DFT results

We ran hybrid DFT (HSE06) on a neutral O vacancy in MgZn3O4 (space group Cm) (O-rich) and found that its energy of formation is 4.08 eV.
We ran r²SCAN+rVV10 on the (011) facet of NaTeF5 (space group Pnma, orthorhombic) (remark: perhaps lowered by a distortion) and found that its surface energy per unit area is 0.36 J/m^2.
When Ni2As (space group P-62m, hexagonal) is calculated with DFT (r2SCAN), the E_f is -0.21 eV atom⁻¹.
We ran r²SCAN+rVV10 on BaAg2GeS4 (space group I222, orthorhombic) (NM calculation) and found that its E_f is -0.94 eV atom⁻¹.
When the (111) surface of TaWB (space group Cmcm) is calculated with DFT (r2SCAN), the H2O adsorption energy ΔE_ads in the molecular state from r2SCAN is -1.00 eV.
We ran r²SCAN+rVV10 on ZrSBr (space group Pmmn) and found that its mass density is 4.64 g/cm^3, its ΔE vs. competing phases is -1 meV atom⁻¹, its atomization energy per atom is 5.28 eV atom⁻¹ and its DOS(E_F) is 0.36 per eV per atom.
We ran r²SCAN+U+rVV10 on CrV(P2O7)2 (space group P1, triclinic) and found that its modulus of rigidity is 46 GPa and its Young's modulus (Y) is 113 GPa.
We ran hybrid DFT (HSE06) on SrCa7Hf12O32 (space group Cm, monoclinic) and found that its theoretical E_g^SOC is 5.85 eV.
When Y2AsO (space group Pmmn, orthorhombic) is calculated with r²SCAN+rVV10, the volume is 20.8 Å3/atom.
When ordered In0.5Ga0.5Bi (space group P4/nmm, tetragonal) is calculated with r²SCAN+rVV10, the incompressibility is 35 GPa.
When In2GeTe (space group I-42d, tetragonal) is calculated with DFT (r2SCAN), the volume is 32.7 Å3/atom.
When ScSb24As7S48 (space group Cm, monoclinic) is calculated with hybrid DFT (HSE06), the theoretical band-gap energy is 1.88 eV.